Compound; Case; Theory; Remark; Lower-bound log₁₀ uptake-rate ratio, TiN(100)/SiO₂, at 150 °C; Upper bound on log10(r_TiN(100)/r_SiO₂) at 150 °C
bare TiN(100) versus amorphous SiO₂ with 4.1 OH per nm²; initial uptake of bis(acetylacetonato)dicarbonylruthenium with no inhibitor, precursor partial pressure 10 Pa; transition-state theory on r²SCAN+rVV10 (no better than guessing on published processes); "this method missed its lab check on sticking probabilities; first steps on ideal surfaces, not a film's selectivity; one patch of a glass that a learned potential made; the limits are for a further step that takes 1 s or no time; the slab has a lower form; this approach missed its lab check on selectivity; uptake on SiO2 is rough; uptake on TiN(100) may be too high"; 5.9; 11.0